- (110) YFe$_{4}$Al surface in F-43m, cubic: DFT (r2SCAN) surface formation energy 1.68 J/m^2
- (213) TaNiAl surface in Amm2, orthorhombic: DFT (r2SCAN) surface formation energy 2.52 J/m^2
- (110) Na$_{2}$SiOS$_{2}$ surface in Cmc2$_{1}$, orthorhombic: r²SCAN+rVV10 surface formation energy 0.37 J/m^2
- BaCu2O2 in I41/amd, (100) surface: DFT (r2SCAN) (remark: may be polar) surface formation energy 0.86 J/m^2